Calculated properties

| compound | symmetry | case | theory | remark | result |
|---|---|---|---|---|---|
| gaseous Ni(CO)(NCMe) | - | name: (acetonitrile)(carbonyl)nickel | ωB97M-V//ωB97X-D3(BJ) | not checked against measurements | AEA (anion rearranges) 0.37 eV |
| monoclinic HfO2 | P21/c | Cr on Hf's site, charge -1, 3 unpaired electrons, no free-carrier scattering, 1e20 defects/cm³, averaged over directions | r2SCAN + T-matrix and Boltzmann transport | this method missed its lab check on dopants that give free carriers; the defect's scattering is probably a little low; leaves out scattering by the defect's spin or reorientation; the host's anharmonic force constants fit less well than usual | lattice thermal conductivity at 300 K with defect scattering from force-constant changes only 11.9 W/(m·K) |
| cubic yttrium oxide | - | complex formed by a substitutional N impurity at the O site and a substitutional Si impurity at the Y site (N_O–Si_Y), most stable configuration of each charge state | DFT-r2SCAN | not checked against measurements | lowest principal value of the elastic dipole tensor for q = -2, EF = E_VBM (positive = expansive) -3.6 eV; elastic dipole tensor, middle principal component, q = -2, EF at VBM, positive if the defect expands the lattice -1.5 eV; maximum principal elastic dipole, charge -2, EF − E_VBM = 0 (positive for expansion) 12.0 eV |
| amorphous InZnO_x (In/Zn = 1/1) | - | In atom (neighbours O at 2.07, 2.15, 2.22 and 2.23 Å; nearest metal Zn at 3.12 Å; 2.8 Å from the defect) with the most spin in its sphere at an O vacancy holding one H (charge 0; as H on metal; the missing O was bonded to 3 In; nearest metals In at 2.0 Å, In at 2.3 Å, Zn at 2.8 Å, In at 2.8 Å and Zn at 3.2 Å) | LAK on r2SCAN geometries | a learned potential made the glass; it may ionize in a larger cell; this form is never the stable one in HSE06 | s contribution to the local spin moment in the PAW sphere 0.101 electrons; np↑ − np↓ within the atomic PAW sphere 0.065 electrons; d contribution to the atomic spin moment inside the PAW sphere 0.008 electrons |
| Si(100)-(2×1), with one Cl on each dimer atom | - | etch step Cl2(g) → Cl (on a further Si) + Cl (on a further Si and its neighbour Si), with the surface's Si-Si parted (the first reaction of Cl2 near the C-Si dimer bond of (*Si)2(*SiCl)CCl; C in place of the reacting Si atom), 1.18 nm² cell | transition-state theory on RPBE//r2SCAN+rVV10 | r2SCAN+rVV10 missed its lab check on barriers; a higher saddle may lie on the way; a lower path may exist; another bond may react more easily | base-10 logarithm of the reaction rate in s⁻¹ per unoccupied site, starting from the gaseous reactant at 1 Torr and 25 °C -24.8; base-10 logarithm of the reaction rate in s⁻¹ per unoccupied site, starting from the gaseous reactant at 1 Torr and 250 °C -13.2; base-10 logarithm of the reaction rate in s⁻¹ per unoccupied site, starting from the gaseous reactant at 1 Torr and 600 °C -6.9 |
| a Ga vacancy near the interface of Al2O3 on Ga-terminated GaAs(001) | - | 0.8 Å into the GaAs from interface 1, the upper cation-terminated (001) face of GaAs against Al2O3, at a site bonded to 2 As + 2 O | DFT-r2SCAN | one site in one model; one charge is only metastable; the same calculation in HSE06 missed its lab check | thermodynamic charge transition level ε(0/-1) referenced to the GaAs valence band maximum -0.35 eV; thermodynamic charge transition level ε(-1/-2) referenced to the GaAs valence band maximum 0.93 eV; thermodynamic charge transition level ε(-2/-3) referenced to the GaAs valence band maximum 1.06 eV |
| α-cristobalite SiO₂(101) surface with 4.9 single silanol groups per nm² | - | band of the Si-O stretch of O bonded to Hf and Si (mixed with the Hf-O stretch of O bonded to Hf and Si; one mode per cell) at the reacting site before the step O-HfBr3* + H2S → O-HfBr2(SH)* + HBr (earlier: HfBr4 binds at O-H and loses Br as HBr), lateral cell size 1.6 nm² | DFT-PBEsol | not checked against measurements | infrared intensity per cell for polarization perpendicular to the surface 350 km/mol |
| Si₃Ge:Te (P-4m2, [Te] = 3.8×10²⁰ cm⁻³, 1.04% of Si sites) | - | chemically ordered alloy, supercell of neutral dopants, mm2 dopant site with 2 Si and 2 Ge nearest neighbors, lattice constants from undoped r2SCAN, SOC not included | TASK on r2SCAN geometries | not checked against measurements; another form is close in energy, and other methods may prefer it | height of the conduction valley at 0.33 of the Γ-to-Z distance above the conduction band minimum in the pristine host 0.254 eV; doping-induced change in the energy of the electron valley at 0.33 along the Γ→Z line above the conduction band edge -0.054 eV |